(100) FePt₂Ni₈ surface (C2/m, No. 12), 12.3 Å film
functional: r²SCAN
density of states within about 0.2 eV of the Fermi level: 0.810 states/eV per atom
spin polarisation near the Fermi level: -65.21 %
largest spin moment on one atom: 3.196 μB

(11-20) Zr₂Ga surface (P6₃/mmc, No. 194), 9.6 Å film
functional: DFT-LDA
density of states within about 0.2 eV of the Fermi level: 1.128 states/eV per atom

Sc₂RhZn (Fm-3m, No. 225)
functional: HSE
density of states within about 0.2 eV of the Fermi level: 0.459 states/eV per atom
mean Fermi velocity: 6.858 10⁵ m/s

Ti₂CoGa (P4/mmm, No. 123)
functional: DFT-LDA
density of states within about 0.2 eV of the Fermi level: 1.193 states/eV per atom
mean Fermi velocity: 1.943 10⁵ m/s

TiSbSe₄ (C2/m, No. 12), isolated sheet, 2 layers
functional: HSE06+D3(BJ)
density of states within about 0.2 eV of the Fermi level: 0.286 states/eV per atom

(100) YRh₂B₂C surface (I4/mmm, No. 139), 5.6 Å film
functional: GGA-PBEsol
density of states within about 0.2 eV of the Fermi level: 0.403 states/eV per atom

(010) RaN₂ surface (C2/c, No. 15), 4.5 Å film
functional: GGA-PBEsol
density of states within about 0.2 eV of the Fermi level: 0.631 states/eV per atom

(0001) C40 TiSi₂ surface (P6₂22, No. 180), 4.4 Å film
functional: WC
density of states within about 0.2 eV of the Fermi level: 0.738 states/eV per atom

(100) Mg₄Bi₂N surface (I4/mmm, No. 139), 10.9 Å film
functional: r²SCAN
density of states within about 0.2 eV of the Fermi level: 0.360 states/eV per atom

La₂Ir₂Ni (Immm, No. 71)
functional: r²SCAN
density of states within about 0.2 eV of the Fermi level: 0.458 states/eV per atom

(10-10) Ti₆ZnAs₂ surface (P-62m, No. 189), 17.8 Å film
functional: r²SCAN
density of states within about 0.2 eV of the Fermi level: 0.924 states/eV per atom

Hf₂NbGa (P4/mmm, No. 123)
functional: optB88-vdW
density of states within about 0.2 eV of the Fermi level: 0.991 states/eV per atom
mean Fermi velocity: 3.691 10⁵ m/s

Y5PtAu4 (P4/mmm)
functional: GGA-PBEsol
density of states within about 0.2 eV of the Fermi level: 0.632 states/eV per atom

Hf2CuSi4 (Cmcm), (001) surface, 5.5 Å film
functional: DFT-LDA
remark: doubtful
density of states within about 0.2 eV of the Fermi level: 0.579 states/eV per atom

Pd₅Ni₇, slab model of the (100) surface, about 12 Å thick ({10-12} on the underlying hexagonal axes)
functional: GGA-PBEsol
density of states within about 0.2 eV of the Fermi level: 1.709 states/eV per atom
spin polarisation near the Fermi level: -78.42 %
largest spin moment on one atom: 0.847 μB

(010) Sc₅ZrRh₆ surface (Cmmm, No. 65), 20.2 Å film
functional: r2SCAN+rVV10
density of states within about 0.2 eV of the Fermi level: 0.542 states/eV per atom

(110) Ti₂RuNi₂Al₅ surface (P4/mmm, No. 123), 6.2 Å film
functional: GGA-PBEsol
density of states within about 0.2 eV of the Fermi level: 0.756 states/eV per atom

Ge6SiC (Cm)
functional: GGA-PBEsol
density of states within about 0.2 eV of the Fermi level: 0.106 states/eV per atom

(100) Sc₅Co₂In₄ surface (Pbam, No. 55), 3.7 Å film
functional: HSE
density of states within about 0.2 eV of the Fermi level: 0.508 states/eV per atom
spin polarisation near the Fermi level: 14.38 %
largest spin moment on one atom: 1.041 μB

W5Ir4Ni (P4/mmm), (110) surface, 5.8 Å film
functional: r²SCAN
density of states within about 0.2 eV of the Fermi level: 0.829 states/eV per atom

(110) Zr₂Co₃Si₄ surface (Cmce, No. 64), 9.6 Å film
functional: r2SCAN+rVV10
density of states within about 0.2 eV of the Fermi level: 0.651 states/eV per atom

Y2Hf2Ir3 (R-3m)
functional: HSE
density of states within about 0.2 eV of the Fermi level: 0.257 states/eV per atom

(110) Y₂ZnIn surface (P4/mmm, No. 123), 7.6 Å film
functional: EV93
density of states within about 0.2 eV of the Fermi level: 0.871 states/eV per atom

(11-20) CrMo₃C₂N₂ surface (P3m1, No. 156), 4.2 Å film
functional: HSE03
density of states within about 0.2 eV of the Fermi level: 0.494 states/eV per atom